Task: estimate the r²SCAN result for V_O defect in the interface region of a-HfO2 on a-InGa3Zn2O8 (a-InGa3Zn2O8 side of interface 1, d = 0.7 Å) (remark: one site in one model; a metastable level in HSE06; the glass itself may hold the carrier; includes a wider rearrangement of the stack; the same calculation in HSE06 missed its lab check).
Answer: +1/0 CTL referenced to the VBM of amorphous InGa3Zn2O8 1.46 eV

Task: estimate the HSE06 result for an O vacancy with 2 N in place of 2 O beside it near the interface of amorphous Al2O3 on amorphous InGa3Zn2O8 (a-InGa3Zn2O8 side of interface 1, d = 0.3 Å) (remark: one site in one model; a metastable level; this method missed its lab check).
Answer: +1/0 CTL referenced to the VBM of amorphous InGa3Zn2O8 1.97 eV